Simulation summary

Formula & Symmetry & System & Method & Remark & Result \\
\hline
clean C54-TiSi$_2$(001) & - & reaction Ru(dmpd)2 → C14H21Ru* + H* (by C-H scission; Ru(dmpd)2 = bis(2,4-dimethylpentadienyl)ruthenium), in-plane cell area 1.57 nm², pressure of the gas 10 Pa & transition-state theory on optB88-vdW//r2SCAN+rVV10 & r2SCAN+rVV10 missed its lab check on sticking probabilities; a higher saddle may lie on the way; assumes that the H is carried off; crowded by its periodic images; includes a rearrangement of the surface; other bonds change too; the adsorbed molecule has a nearly broken bond; the slab has a lower form & log10 of the net turnover frequency in s⁻¹ at 150 °C, neglecting competing reactions -2.0; log10 of the net turnover frequency in s⁻¹ at 250 °C, neglecting competing reactions 0.6; log10 of the net turnover frequency in s⁻¹ at 350 °C, neglecting competing reactions 2.4; log10 of the net turnover frequency in s⁻¹ at 450 °C, neglecting competing reactions 3.5 \\
HfO$_2$ in the monoclinic P21/c phase, Gd substituting on 3.12% of cation sites and F on 1.56% of anion sites & - & zero pressure, one Hf$_{31}$GdO$_{63}$F SQS & r2SCAN+rVV10 & - & mean Born dynamical charge of Gd 3.97 e; mean Born dynamical charge of Hf 5.13 e; mean Born dynamical charge of O -2.56 e; mean Born dynamical charge of F -1.53 e \\
initially unpassivated aluminum (100) surface with fluorine adsorbed to an areal density of 12.6 atoms/nm² & - & removal of one surface atom as AlF3(g), surface area of 1.27 nm² per cell & r2SCAN+rVV10 & not checked against measurements; a rebuilt layer, which a real surface needn't reach; an upper bound & energy of removal at the most favourable site found, using surface ligands where any are needed 4.17 eV \\
the aqueous cleavage of the B-O bond of B(OH)2-OSi(OH)3 (a cluster model of borosilicate glass) by NH3 & - & 3 further explicit waters, etchant at 1 mol/L, associative path & ωB97M-V/SMD//B3LYP-D4 & this method missed its lab check & G$_{rel}$ of the product complex (25 °C, reference: infinitely separated reactants) 16.5 kJ mol⁻¹ \\
the reaction CHCCHCC* → CCCHCC* + H* on Al/Co-terminated CoAl(110) & - & - & harmonic transition-state theory on optB88-vdW//rev-vdW-DF2 & the same calculation in rev-vdW-DF2 missed its lab check on barriers & log10 of the forward rate coefficient in s⁻¹ at 200 °C 3.4; log10 of the forward rate coefficient in s⁻¹ at 300 °C 5.2; log10 of the forward rate coefficient in s⁻¹ at 400 °C 6.4; log10 of the backward rate constant in site⁻¹ s⁻¹ at 300 °C and unit coverages 5.9 \\
amorphous mixed oxide of indium, gallium and zinc in the atomic proportions 4:1:1 & - & O atom (neighbours Zn at 1.97 Å (which has 4 O), In at 2.09 Å (5 O), In at 2.09 Å (3 O); 3.5 Å from the defect) at an O vacancy holding one H (charge 0; as H on metal; the missing O was bonded to 1 In and 2 Ga; nearest metals In at 1.9 Å, Zn at 2.0 Å, In at 2.4 Å, In at 2.5 Å and Ga at 3.4 Å) & DFT-r2SCAN & not checked against measurements; a learned potential made the glass; the structure isn't a minimum in HSE06; this form is never the stable one in HSE06 & A$_{iso}$(¹⁷O) -35.3 MHz; smallest-magnitude principal value of the ¹⁷O hyperfine tensor -22.9 MHz; ¹⁷O hyperfine coupling A$_{yy}$ (intermediate-magnitude principal value) -23.3 MHz; ¹⁷O hyperfine tensor eigenvalue of greatest magnitude -59.7 MHz \\
gas-phase reaction SbH2(nPr) → SbH + C3H8 & - & - & ωB97M-V//PBE0-D3(BJ) & not checked against measurements; the products need a change of spin & ΔH‡_298K for a single step 180.3 kJ mol⁻¹; Gibbs activation energy of the one-step reaction at 298 K and 1 bar 178 kJ mol⁻¹; Gibbs activation energy of the one-step reaction at 500 K and 1 bar 178 kJ mol⁻¹; Gibbs activation energy of the one-step reaction at 700 K and 1 bar 177 kJ mol⁻¹ \\
Al-terminated θ-CuAl2(110) / one sheet of h-BN / Al-terminated θ-CuAl2(110) junction & - & layers listed bottom up, coincidence at 1:4:1 surface cells, strain ≤ 2.2%, successive twists 28° then 28° between close-packed directions, zigzag direction for the 2D sheet & LAK + Landauer transport & the same calculation in r2SCAN missed its lab check on sharp joins of pure metals; an idealized interface; may not be converged & AR 35.0 fΩ m²; average reflection probability R 96.9 %; specific Landauer conductance (per unit area) 0.02771 ×10¹⁵ S/m² \\
bare W(110) surface & - & reaction Hf(NMe2)4 → C8H23HfN4* + H* (by C-H scission; Hf(NMe2)4 = tetrakis(dimethylamido)hafnium) at a full inhibitor layer of methanethiol (bound by MeSH → CH3S* + ½ H2; 8.1 per nm²), less one molecule per cell,, in-plane cell area 1.48 nm², pressure of the gas 10 Pa & transition-state theory on rev-vdW-DF2//r2SCAN+rVV10 & not checked against measurements; a product has no bond to the surface, and might desorb; an unconfirmed saddle; the reference layer relaxed to a lower form; with estimated vibrations & log10 of the net turnover frequency in s⁻¹ at 150 °C, neglecting competing reactions -29.8; log10 of the net turnover frequency in s⁻¹ at 250 °C, neglecting competing reactions -25.5; log10 of the net turnover frequency in s⁻¹ at 350 °C, neglecting competing reactions -22.4 \\
clean anatase TiO$_2$(101) surface & - & ordered monolayer of the thiol C6H6S (R-SH → RS* + H*, R = phenyl, H* on a surface anion), 3.45 molecules/nm², 2 per cell & BEEF-vdW on rev-vdW-DF2 geometries & not checked against measurements & SAM formation energy per molecule vs the unfunctionalized surface and gas-phase precursor (negative if exothermic) -0.52 eV \\
180° DW on (100) in o-Hf$_{0.5}$Zr$_{0.5}$O$_2$ (Pca21) & - & with the tetragonal pattern kept and the polar layers in register, cations ordered in planes that alternate along a & LDA on r2SCAN+rVV10 geometries & not checked against measurements & E$_{DW}$ 239.6 mJ/m²; energy barrier for collective wall migration by one step (O remains in its cation tetrahedron) 106.9 mJ/m² \\
(101) surface of α-cristobalite SiO$_2$ with a single-silanol density of 4.9 nm⁻² & - & Cl atom (bonded to B; accepting an H bond from O; one of 2 alike) of intact adsorbed BCl3, at a coverage of 0.61/nm² & r2SCAN ΔSCF on r2SCAN+rVV10 geometries & its lab check passed, but had no case like this & chlorine 2p3/2 ionisation energy referred to the adsorbate-free surface's vacuum level after calibration against a single measured line 205.01 eV \\
reaction Cu(hfac)2* → Cu(CF3C(O)CC(CF3)O)(hfac)* + H* on Cu(111) & - & hfac: hexafluoroacetylacetonate & harmonic transition-state theory on optB88-vdW//rev-vdW-DF2 & the same calculation in rev-vdW-DF2 missed its lab check on barriers; the barrier may be too low, as DFT didn't follow the whole path & log10 of the forward rate coefficient in s⁻¹ at 200 °C 0.6; log10 of the forward rate coefficient in s⁻¹ at 300 °C 2.7; log10 of the forward rate coefficient in s⁻¹ at 400 °C 4.2; log10 of the backward rate constant in site⁻¹ s⁻¹ at 300 °C and unit coverages 6.2; log10 of the reaction probability per incident gas molecule at 300 °C 0.0 \\
InGaZnO4 & P2/m & vacancy of Zn next to interstitial H, Ga and Zn ordered in rows, charge 0, spin 1/2, about C1 symmetry, nucleus: O with 1 Ga at 1.89 Å and 1 Zn at 2.00 Å, with the most spin & PBEsol on HSE06 geometries & this charge is never the stable one & isotropic hyperfine parameter a for ¹⁷O -21.7 MHz; ¹⁷O anisotropic hfi parameter (A∥ − a)/2 -84.7 MHz; e²qQ/h for ¹⁷O -8.06 MHz; site spin magnetisation (Voronoi-cell integration) 0.579 electrons \\
Si substituting for Al at the Σ11 (113)[1-10] symmetric tilt grain boundary in L12 Al3Sc & - & solute coverage 1.81 atoms/nm² & DFT-r2SCAN & - & closest Si-Al approach 2.78 angstrom; closest Si-Sc approach 2.80 angstrom; net atomic charge of the Si solute from Bader analysis -1.63 e; change in grain boundary normal expansion with respect to the clean boundary -0.01 angstrom \\
perovskite BaZrO3 & - & stress-free, space group I4/mcm & HSE06 on r2SCAN+rVV10 geometries & not checked against measurements & computed electronic band gap 4.75 eV \\
clean W(110) vs. a-Si$_3$N$_4$ bearing 4.3 NH$_2$/nm² and 4.3 NH/nm² & - & initial uptake of SiH2I2 after the inhibitor aniline (100 Pa; a full layer wherever it stays), precursor supplied at 10 Pa & transition-state theory on rev-vdW-DF2//r2SCAN+rVV10 (no better than guessing on published processes) & this method missed its lab check on sticking probabilities; first steps on ideal surfaces, not a film's selectivity; one patch of a glass that a learned potential made; the slab has a lower form; this approach missed its lab check on selectivity; uptake on W(110) may be too high & log10(R_W(110)/R_Si$_3$N$_4$) for uptake at 250 °C 2.2; log10(R_W(110)/R_Si$_3$N$_4$) for uptake at 400 °C 3.1; log10(R_W(110)/R_Si$_3$N$_4$) for uptake at 550 °C 3.5 \\
beta-silicon nitride & - & hydrogen interstitial, defect charge of +1 & DFT-r2SCAN & such values missed their lab check; the frozen core may make Si's shifts 10 to 20% too large & initial-state Si 2p core-level binding-energy shift relative to the perfect crystal, averaged over 3 atoms 2.2 Å from the defect center 0.91 eV; initial-state Si 2p core-level binding-energy shift relative to the perfect crystal, averaged over 3 atoms 2.5 Å from the defect center 0.64 eV \\
HZO (HfZrO$_4$) & Pc, monoclinic & silicon–oxygen defect pair (Si$_{Hf}$–O$_{i}$), polar orthorhombic phase, Hf and Zr in alternate (001) planes, charge 0, C1 symmetry, atom: the defect's O, with 1 O, 1 Si and 1 Zr as neighbours & DFT-r2SCAN & the structure may be metastable in r2SCAN & Einstein frequency along the stiffest axis (all other atoms fixed) 794 cm-1; Einstein wavenumber along the intermediate principal axis (all other atoms fixed) 540 cm-1; Einstein-oscillator wavenumber ν̃_E for one atom vibrating along its axis of smallest force constant in an otherwise rigid lattice 277 cm-1 \\
an isolated pair of neutral Ar and Rb atoms & - & lowest electronic state found, relative to the separate atoms & scalar-relativistic r2SCAN & not checked against measurements & energy relative to the separated atoms at R = 0.2 Å 12075.8 eV; energy relative to the separated atoms at R = 0.25 Å 7386.5 eV; energy relative to the separated atoms at R = 0.3 Å 4824.6 eV; energy relative to the separated atoms at R = 0.35 Å 3342.1 eV; energy relative to the separated atoms at R = 0.4 Å 2415.4 eV; energy relative to the separated atoms at R = 0.45 Å 1742.9 eV \\
interstitial hydrogen in amorphous indium gallium zinc oxide (In:Ga:Zn = 5:1:6) & - & E$_F$ − E$_{CBM}$ = 0, Δμ = 0 with respect to ½H$_2$ & DD-PBE0 & a learned potential made the glass; not checked against measurements; some of its traps are shallow in r2SCAN, and may ionise in a larger cell & standard deviation of the defect formation energy across sites (q = -1) 0.43 eV \\
gaseous Al(OiPr)2⁺ & - & singlet, rearranged, cation of: diisopropoxoaluminium & ωB97X-D3(BJ) & - & Hirshfeld partial charge on aluminum 0.87 e \\
Ge DB (Si3≡Ge•) near the relaxed-Si$_{0.75}$Ge$_{0.25}$(001)/SiO$_2$ interface & - & 0.5 Å into the Si0.75Ge0.25 from interface 2, total charge +1, reaction: Ge-H + H in a bond of the channel → bare Ge + H2 & HISS + transition-state theory with a kT/h prefactor & one path at one site in one model; the same calculation in HSE06 missed its lab check & log10 of the ZPE-corrected reverse rate constant in s⁻¹ at 125 °C 2.2; log10 of the ZPE-corrected reverse rate constant in s⁻¹ at 400 °C 6.8 \\
diamond (carbon) & - & substitutional rhenium, defect charge of -1 & DFT-PBEsol & from a small supercell, whose images affect the defect strongly & shortest Re–C distance around Re (×4) 1.84 angstrom; spring constant along the Re–C axis for each of the 4 nearest C atoms 35.5 eV/Å² \\
the gas-phase dissociative electron attachment e⁻ + BH2(vinyl) → BH2⁻ + C2H3 & - & - & PBE0-D3(BJ)//ωB97X-D3(BJ) & not checked against measurements; a ground state's spin is unsure & thermochemical threshold at 0 K 4.50 eV \\
aqueous reaction with reactants H$_2$O and Si(OH)$_3$(SiH$_2$OH) and products SiH$_2$(OH)$_2$ and SiH(OH)$_3$ & - & undissociated solutes at 1 mol L⁻¹ in pure water, no explicit solvent molecules & r2SCAN-D4/SMD//B3LYP-D4 & checked against only a few measurements & Gibbs free energy change for the reaction at 25 °C -127.8 kJ mol⁻¹ \\
α-aluminum oxide & - & nitrogen–hydrogen defect pair (N$_{O}$–H$_{i}$), charge +1, spin 1/2, about C1 symmetry, nucleus: O with 4 Al at 1.86 to 1.99 Å, 2.74 Å from the atom with the most spin & PBEsol on HSE06 geometries & - & isotropic hyperfine parameter a for ¹⁷O -3.51 MHz; ¹⁷O anisotropic hfi parameter (A∥ − a)/2 -9.18 MHz; e²qQ/h for ¹⁷O 1.72 MHz; site spin magnetisation (Voronoi-cell integration) 0.056 electrons \\
gaseous InC12H27O3 in the saturated vapor over solid In2(OtBu)6 & - & molecular crystal, space group P-1, 1 formula unit per primitive cell, an ordered model of a disordered crystal & PBE0-D4//rev-vdW-DF2 & the same calculation in rev-vdW-DF2 missed its lab check on differences between like compounds; melting and decomposition are ignored; this method overstates metal-organics' vapor pressures, on average over tenfold; a very soft mode may overstate the entropy and pressure & amount fraction at the temperature at which the equilibrium vapour pressure is 1 Torr 5.7e-10 \\
zircon (ZrSiO$_4$) & - & hydrogen–hydrogen defect pair (H$_{i}$–H$_{i}$), ground-state configuration in each charge state & DFT-HSE06 & not checked against measurements & defect relaxation volume for q = 0 3.6 Å³; dE_f/dε for biaxial strain in the (001) plane, tension positive, q = 0 -109 meV/%; strain coefficient of the formation energy for uniaxial stress along [100], tension positive, charge state q = 0 -52 meV/% \\
diamond cubic Si & Fd-3m & Pt on Si's site, charge +1, spin 1/2, about C3v symmetry, nucleus: Si with 4 Si at 2.35 to 2.36 Å, 5.88 Å from the atom with the most spin, mean of 3 alike & DD-PBE0 on HSE06 geometries & the isotropic part lacks core polarization & ²⁹Si isotropic hf coupling (A$_{xx}$ + A$_{yy}$ + A$_{zz}$)/3 -4.38 MHz; axial component b of the ²⁹Si hyperfine tensor (A∥ = a + 2b) -1.41 MHz \\
isolated system of one neutral osmium atom and one neutral gold atom & - & lowest potential curve found, separated-atom asymptote set to zero & scalar-relativistic Hartree-Fock & not checked against measurements; lacks spin-orbit coupling, which matters here & energy relative to the separated atoms at R = 1.2 Å 128.8 eV; energy relative to the separated atoms at R = 1.3 Å 83.43 eV; energy relative to the separated atoms at R = 1.4 Å 55.02 eV; energy relative to the separated atoms at R = 1.5 Å 36.62 eV; energy relative to the separated atoms at R = 1.6 Å 24.51 eV; energy relative to the separated atoms at R = 1.8 Å 10.11 eV \\
Ag & Fm-3m & cleavage through a sheet of Ge on Ag sites in the (111) plane, 3.42 Ge per nm² or 1 per 4 primitive cells of the plane, neutral cell, cut between atomic planes 2.37 Å apart & DFT-r2SCAN & - & traction at a rigid opening displacement of 0.25 Å 9.09 GPa; traction at a rigid opening displacement of 0.45 Å 10.9 GPa; traction at a rigid opening displacement of 0.5 Å 11.0 GPa; traction at a rigid opening displacement of 0.65 Å 10.6 GPa; traction at a rigid opening displacement of 0.9 Å 9.24 GPa; traction at a rigid opening displacement of 1.4 Å 5.89 GPa \\